DFT results

crystal, symmetry, functional, result, measured
B₂NSb, "P6̄m2, No. 187", rev-vdW-DF2, density 4.197 g/cm³; mean distance to the nearest neighbour 1.933 Å; lattice constant a 3.349 Å; mean distance from the Sb site to its 3 nearest neighbours 1.933 Å, -
PbSnO3, P4/mbm, GGA-PBE, density 8.863 g/cm³; mean distance to the nearest neighbour 2.202 Å; lattice constant a 5.768 Å; lattice constant c 4.211 Å; mean distance from the Pb site to its 8 nearest neighbours 2.771 Å, PbSnO3 (phase not stated): density = 8.1 g/cm³
AuSbSn2, P-3m1, GGA-PBE, density 8.467 g/cm³; mean distance to the nearest neighbour 2.958 Å; lattice constant a 4.399 Å, -
Ga₄PN₃, "P4̄3m, No. 215", GGA-PBEsol, density 5.479 g/cm³; mean distance to the nearest neighbour 2.032 Å; lattice constant a 4.742 Å; mean distance from the N site to its 4 nearest neighbours 2.006 Å, -